First-principles data

hydroxylated (-111) surface of monoclinic HfO2 with 2.3 terminal and 2.3 bridging OH groups per nm², F atom (bonded to Hf of the surface; accepting an H bond from O) of reacted XeF2 (split into Xe (on Hf) and 2 × F (on Hf)), θ = 0.76 nm⁻² | PBEsol ΔSCF on r2SCAN+rVV10 geometries (remark: not checked against measurements; other products may be lower) | F 1s XPS chemical shift referenced to the F atom bonded to Xe in the free XeF2 molecule: -1.71 eV
bare, unpassivated (0001) surface of the α polymorph of Al2O3, F atom (bonded to W, and to Al of the surface; F-W 2.09 Å, F-surface Al 1.80 Å) of intact adsorbed WF6, θ = 0.73 nm⁻² | PBEsol ΔSCF on r2SCAN+rVV10 geometries (remark: not checked against measurements; partly dissociated, with a bond stretched by over 18%; at best metastable, as a reacted form is lower; a bond of the surface opens) | F 1s XPS chemical shift referenced to the F atom bonded to W in the free WF6 molecule: -1.76 eV
amorphous SiO2 with 4.1 OH per nm², F atom (bonded to O of the surface) of reacted F2 (split into F (on Si) and FHO (with OH from the slab, with no bond to the surface)), coverage 0.69 per nm² | HSE06 ΔSCF on r2SCAN+rVV10 geometries (remark: not checked against measurements; one small patch, and a learned potential made the glass; the surface is metastable, as it has a lower form; other products may be lower; less sure, as electrons probably drifted into a level that the hole pulls down) | ΔEB(F 1s) relative to F-bound F in F2 gas: -3.54 eV
bare Mo(110) surface, F atom (bonded to 3 Mo of the surface) of reacted SiF4 (split into F3Si (on Mo) and F (on Mo)), θ = 0.89 nm⁻² | r2SCAN ΔSCF on r2SCAN+rVV10 geometries (remark: not checked against measurements; other products may be lower) | F 1s binding energy plus the adsorbate-free surface's work function minus the 1s binding energy of F bonded to Si in gaseous SiF4: -5.29 eV | F 1s CLS in the initial-state approximation, relative to F bonded to Si in gas-phase SiF4, after addition of the adsorbate-free slab's work function: -0.44 eV | electronic relaxation part of the work-function-corrected fluorine 1s XPS shift vs. F attached to Si in SiF4 vapour (Φ of the adsorbate-free surface added): -4.85 eV